DFT results

Within r²SCAN, a (100)-oriented Mn$_{2}$HfP$_{2}$ surface (I4/mmm) (5.7-Å-thick slab) is found to have a magnetic moment of 1.28 μB per atom.

Neutral Al on the P site (site 4 of 6) in AlB$_{2}$P$_{3}$ (P3m1) (36-atom supercell, elemental reference states) was studied in GGA-PBEsol, where its E$_{f}$ equals 1.77 eV.